Computed values

At the r2SCAN meta-GGA level, Ru at the Ir(111)/α-quartz SiO₂(0001) coincidence interface with O-terminated SiO₂ (solute at its lowest-energy site, one per 0.83 nm², with SiO₂ strained -0.4% and -0.4% to fit a 13:4 surface-cell match at 13.9° rotation) (remark: an idealized interface, with no sites tried inside the SiO2; the partner has distorted) shows a distance between the ruthenium solute and its closest oxygen neighbor of 2.09 Å, a distance between the ruthenium solute and its closest iridium neighbor of 2.64 Å, a Bader partial charge of the Ru impurity atom of 0.72 e and a Voronoi volume of the Ru solute of 13.5 Å^3.